DFT results

formula	symmetry	theory	Eg (r2SCAN+SOC) [eV]
CsVH2Cl8	C2/m	r2SCAN with spin–orbit coupling	0.98
Li2Cu4S3	C2/m	r2SCAN with spin–orbit coupling	0.31
LaSbTe	Pnma	r2SCAN with spin–orbit coupling	0.31
RbLuSiS4	Pnma	r2SCAN with spin–orbit coupling	3.04
C7H5NO5Pb	P21/c	r2SCAN with spin–orbit coupling	2.71
Sr2GeO4	Fddd	r2SCAN with spin–orbit coupling	4.17
Ba2GaInO5	Cmc21	r2SCAN with spin–orbit coupling	2.73
C9H9ClO3	P21	r2SCAN with spin–orbit coupling	3.40
H2I2Sn	C2/m	r2SCAN with spin–orbit coupling	1.71
BrI2NbO	C2	r2SCAN with spin–orbit coupling	1.15
Br2CeO	P63/mmc	r2SCAN with spin–orbit coupling	0.79
NaRbS	P4/nmm	r2SCAN with spin–orbit coupling	3.02
Al4La2O9	Pbam	r2SCAN with spin–orbit coupling	4.32
Ni4P6Sr	C2/c	r2SCAN with spin–orbit coupling	0.31
Ca6AlN5	P63/mcm	r2SCAN with spin–orbit coupling	0.93
Cs2La2Se6Zr	C2/m	r2SCAN with spin–orbit coupling	1.99
KLiO2Zn	C2/m	r2SCAN with spin–orbit coupling	2.86
N6OP4	Pnnm	r2SCAN with spin–orbit coupling	5.11
LiSr2TaN3F	Pbca	r2SCAN with spin–orbit coupling	3.38
Ca3HfSi2O9	P21/c	r2SCAN with spin–orbit coupling	5.38
Br15CoZr6	Im-3m	r2SCAN with spin–orbit coupling	1.19
CsScGeBr6	P312	r2SCAN with spin–orbit coupling	2.95
Cl2HK3	Immm	r2SCAN with spin–orbit coupling	4.61
Ca5S6Sn	C2/m	r2SCAN with spin–orbit coupling	2.18